MACE-MPA-0 (machine-learned potential) gives Ba2ScTaO6 in Pmm2 (-1% biaxial strain in the (010) plane) a volume of 14.3 Å³/atom.
PET-MAD-S 1.6 (machine-learned potential) predicts that Ru3Ti in Immm has a volume of 14.1 Å³/atom.
PBEsol predicts that AgCu2Al3O6 in C2/m (-1.5% biaxial strain in the (001) plane) has a lattice constant a of 14.01 Å, a lattice constant b of 2.818 Å, a lattice constant c of 6.762 Å, a density of 5.635 g/cm³, a mean distance to the nearest neighbour of 1.885 Å and a shortest distance from Al to its first shell of neighbours of 1.868 Å.
PBEsol predicts that HgCdSTe in R3m (-1.5% biaxial strain in the (10-10) plane) has a lattice constant a of 4.397 Å, a lattice constant c of 21.14 Å, a density of 6.761 g/cm³, a mean distance to the nearest neighbour of 2.600 Å, a shortest distance from Te to its first shell of neighbours of 2.745 Å and a longest distance from Te to its first shell of neighbours of 2.793 Å.
LAK predicts that Co2AgSn in Fm-3m (remark: not the ground state; doubtful: the cell isn't fully relaxed) has a density of states within about 0.2 eV of the Fermi level of 1.693 states/eV per atom, a mean Fermi velocity of 2.229 10⁵ m/s, a spin polarisation near the Fermi level of -84.39 % and a largest spin moment on one atom of 1.938 μB.
PBE gives Ta3NbO10 in Pmm2 a mean electron effective mass of 0.59 m_e.
LDA gives Cr2PI in Pmn21 (+1% uniaxial strain along [001]) a density of states within about 0.2 eV of the Fermi level of 0.665 states/eV per atom and a largest spin moment on one atom of 3.417 μB.
PBE predicts that AlIn in P-6m2 has a lowest optical phonon at the zone centre (negative if imaginary) of 53.57 cm⁻¹.
PBEsol gives GeSi2O6 in C2 (-0.8% biaxial strain in the (100) plane) a calculated band gap of 4.69 eV.
PBE gives Ru2PtNi in P4mm (-2.4% biaxial strain in the (001) plane) a lattice constant a of 2.632 Å, a lattice constant c of 7.648 Å, a density of 14.29 g/cm³, a mean distance to the nearest neighbour of 2.617 Å, a shortest distance from Ni to its first shell of neighbours of 2.605 Å and a longest distance from Ni to its first shell of neighbours of 2.677 Å.
GFN1-xTB (tight binding) gives Ga5AlN6 in P3m1 a volume of 12.9 Å³/atom.
MACE-MPA-0 (machine-learned potential) gives MgHg2ZnTe4 in Pmm2 a lowest optical phonon at the zone centre (negative if imaginary) of 23.56 cm⁻¹.